Q: What does r2SCAN+D3(BJ) give for YScO3 [#194] (remark: without LO-TO splitting)?
A: The ω_max(Γ) is 703 cm-1.

Task: estimate the SevenNet-0 (machine-learned potential) result for Th2NSbO [P3m1].
Answer: single-crystal elastic constant C44 45.92 GPa, ν (Hill average) 0.339, longitudinal wave speed cL in a polycrystal 4.109 km/s, S-wave velocity of the polycrystalline material 2.029 km/s and Debye temperature (elastic) 242.0 K

Q: What does HSE06 give for Sc2AlN3 [P2/m]?
A: The calculated direct gap Eg,dir is 1.435 eV.

Q: What does HSE06 give for PbSi3CGe3 [R3m]?
A: The volume per atom is 20.5 Å³ per atom.

Task: estimate the rev-vdW-DF2 result for MgZn4S3Te2 [#44] (uniaxial strain ε = -1% along [100]).
Answer: calculated E_gap 0.79 eV

Task: estimate the HSE12s result for NbCo2 [Fd-3m].
Answer: density of states within about 0.4 eV of the Fermi energy 0.685 states/eV per atom

Task: estimate the rSCAN result for Ti2Mo2N3 [#12] (remark: doubtful: it includes the strain energy of another functional's geometry).
Answer: heat of formation -1.18 eV/atom

Q: What does r2SCAN give for BaZnBiF [#129] (remark: doubtful)?
A: The unit-cell edge length c is 9.764 Å.

Q: What does LDA give for ScAgPb [#216] (remark: without LO-TO splitting)?
A: The ω_max(Γ) is 194 cm-1.

Q: What does r2SCAN give for Ag2ZnTiTe4 [#82] (remark: without LO-TO splitting)?
A: The ω_max(Γ) is 273 cm-1.

Q: What does LDA give for BeCdGeO4 [#82]?
A: The heat of formation is -2.11 eV/atom.

Q: What does PBEsol give for V5Cu [#65] (remark: without LO-TO splitting)?
A: The ω_max(Γ) is 295 cm-1.